InNi<sub>2</sub>La<sub>2</sub> in No. 127, neutral Ni antisite on the In site (NiIn), 30-atom host supercell
functional: DFT-PBEsol
mean outward shift of the defect site's first shell of neighbours: -0.065 Å
largest shift of a host atom: 0.180 Å

SnGe<sub>2</sub>Si<sub>3</sub>N<sub>8</sub> in No. 5, neutral vacant N site (VN) (site 3 of 4), 28-atom host supercell
functional: DFT-PBEsol
mean outward shift of the defect site's first shell of neighbours: -0.133 Å
largest shift of a host atom: 0.465 Å

Al<sub>2</sub>CS in No. 8, neutral vacant Al site (VAl) (3-fold site), 32-atom supercell, -1.6% in-plane biaxial strain, (11-20)-oriented in the ordered crystal's frame
functional: DFT-PBEsol
mean outward shift of the defect site's first shell of neighbours: 0.300 Å
largest shift of a host atom: 0.306 Å

TaNbC2 in R-3m, neutral Ta vacancy, 28-atom cell
functional: DFT-r2SCAN
mean outward shift of the defect site's first shell of neighbours: 0.060 Å
largest shift of a host atom: 0.131 Å

SrN2 in I4/mmm, neutral Sr vacancy, 24-atom cell
functional: DFT-r2SCAN
mean outward shift of the defect site's first shell of neighbours: 0.047 Å
largest shift of a host atom: 0.055 Å

HfZrBa<sub>2</sub>O<sub>6</sub> in No. 123, neutral Zr antisite on the Ba site (ZrBa), 30-atom host supercell
functional: DFT-PBEsol
mean outward shift of the defect site's first shell of neighbours: -0.029 Å
largest shift of a host atom: 0.439 Å

WPt6Al6 in Cm, neutral Al vacancy (site 1 of 4), 26-atom cell
functional: DFT-PBEsol
mean outward shift of the defect site's first shell of neighbours: -0.078 Å
largest shift of a host atom: 0.198 Å

MoN (molybdenum mononitride) in No. 194, neutral vacant Mo site (VMo) (site 2 of 2), 32-atom host supercell
functional: DFT-PBEsol
mean outward shift of the defect site's first shell of neighbours: 0.005 Å
largest shift of a host atom: 0.092 Å

ZrHf<sub>3</sub>Se<sub>8</sub> in No. 12, neutral vacant Hf site (VHf) (site 2 of 2), 24-atom host supercell
functional: PBE+D3(BJ)
mean outward shift of the defect site's first shell of neighbours: -0.045 Å
largest shift of a host atom: 0.080 Å

Mg<sub>4</sub>GeSiO<sub>8</sub> in No. 156, neutral vacant Mg site (VMg) (site 2 of 2), 28-atom host supercell
functional: DFT-PBE
mean outward shift of the defect site's first shell of neighbours: 0.076 Å
largest shift of a host atom: 0.084 Å

In4TeSe2S in P3m1, neutral Se-on-S antisite (site 1 of 2), 48-atom cell
functional: PBE+D3(BJ)
mean outward shift of the defect site's first shell of neighbours: 0.056 Å
largest shift of a host atom: 0.058 Å

SnPd<sub>2</sub>Li in No. 225, neutral vacant Pd site (VPd), 32-atom host supercell
functional: DFT-r2SCAN
mean outward shift of the defect site's first shell of neighbours: -0.089 Å
largest shift of a host atom: 0.123 Å